Simulation summary

Q: What does RPBE ΔSCF on r2SCAN+rVV10 geometries give for a surface Rh atom (bonded to 9 Rh, and to Si of the adsorbate; level with the adsorbate-free surface's top heavy atom; one of 2 alike) beside reacted Si2Cl6 (split into 2 × Cl2Si (on Rh) and 2 × Cl (on Rh)) on bare (111)-oriented rhodium surface (coverage 1.01 per nm²) (remark: its lab check passed, but had no case like this; other products may be lower)?
A: The Rh 3d5/2 core-level binding energy (CLBE, Fermi-level reference, aligned to one measured peak) is 307.02 eV and the ΔBE(Rh 3d5/2) vs. the substrate peak is -0.20 eV.